Calculated properties

- H2S on the GaN(0001) surface with 3/4 ML NH2 and 1/4 ML NH3 on the top Ga atoms, molecularly adsorbed at 0.95 per nm²: r2SCAN+rVV10 (remark: the slab has an unscreened polarization field) surface distortion energy 0.02 eV, E_def(adsorbate) 0.00 eV, adsorbate-slab interaction energy, excluding deformation energies -0.28 eV, E_ads,nl (nonlocal dispersion part of the adsorption energy) -0.11 eV, ZPE change on adsorption 0.05 eV, ω_max of the adsorbate (harmonic) 2681 cm⁻¹
- SiH(NMe2)3 adsorbed on Ru(0001), with a full layer of H in fcc hollows, molecularly adsorbed at 0.99 per nm²: r2SCAN+rVV10 surface distortion energy 0.02 eV, E_def(adsorbate) 0.03 eV, adsorbate-slab interaction energy, excluding deformation energies -0.81 eV, E_ads,nl (nonlocal dispersion part of the adsorption energy) -0.66 eV
- aniline adsorbed on hydroxylated bixbyite Y2O3(111), with 3.1 bridging OH per nm², coverage 0.52 per nm², intact: r2SCAN+rVV10 (remark: a bond of the surface opens) surface distortion energy 0.38 eV, E_def(adsorbate) 0.05 eV, adsorbate-slab interaction energy, excluding deformation energies -1.87 eV, E_ads,nl (nonlocal dispersion part of the adsorption energy) -0.49 eV
- EtCOOH adsorbed on bare α-MoO3(010), molecularly adsorbed at 0.77 per nm²: r2SCAN+rVV10 surface distortion energy 0.08 eV, E_def(adsorbate) 0.07 eV, adsorbate-slab interaction energy, excluding deformation energies -0.71 eV, E_ads,nl (nonlocal dispersion part of the adsorption energy) -0.28 eV